{"formula": "ZnIrLa", "sg": "Pnma", "xc": "r²SCAN", "density ρ [g/cm^3]": 10.60, "energy above the convex hull of competing phases [meV atom⁻¹]": 7, "E_coh [eV atom⁻¹]": 4.84, "D(E_F) [per eV per atom]": 0.48}
{"formula": "SnS (dopant: Na, doping density: 10^20.2/cm³, growth: 700 °C at anion share 0.45)", "xc": "VASP (PBEsol with hybrid band edges)", "log10 of the p-type carrier density in 1/cm³": 20.20, "acceptor ionisation energy [eV]": 0.00140, "compensating charge density (log10 of the value in cm⁻³)": 17.77, "log10 of the solubility limit in cm⁻³": 20.41, "supersaturation expressed as a chemical potential difference [eV]": -0.101}
{"formula": "HeCu4Al8", "sg": "Pm-3m", "case": "NSP calculation", "xc": "r²SCAN", "E_form [eV atom⁻¹]": -0.08}
{"formula": "C dopant in Al32Ga12In4N48 under an applied strain of +2%", "xc": "HSE (32% exact exchange) with Kumagai-Oba charge correction", "depth of the thermodynamic transition level ε(+/−) [eV]": 1.08, "defect correlation energy U [eV]": 1.61}
{"formula": "⅓ As + ⅓ CH3 + ⅓ Sb on Si(111) at +1.4% strain", "xc": "GGA-PBEsol", "remark": "counted from the hydrogen-terminated face", "surface stress increment [N/m]": 0.319}
{"formula": "TiRe4OsN2", "sg": "P-6m2", "case": "(10-11) surface", "xc": "r²SCAN", "specific surface energy [J m⁻²]": 3.46}
{"formula": "K8O10P2", "sg": "C2/m", "xc": "r²SCAN", "cell volume per atom [Å^3/atom]": 17.5}
{"formula": "BaTaAsO5", "sg": "Pnma", "xc": "r²SCAN", "magnetization M [μB/atom]": 0.00}